Simulation summary

Formula  Space group  Case  Theory  Result
tetragonal Fe2PtCo  I4/mmm, #139  -  PET-OMat-S (machine-learned potential)  Voigt–Reuss–Hill shear modulus 126.8 GPa; Hill Young's modulus EH 296.9 GPa; elastic modulus C11 231.2 GPa; elastic modulus C12 113.0 GPa; elastic modulus C13 107.5 GPa; elastic modulus C33 234.8 GPa
hexagonal YAlS3  P6_3/mmc, #194  under 2.5 GPa pressure  r2SCAN meta-GGA  enthalpy difference with respect to the Pm-3m structure -389.7 meV per atom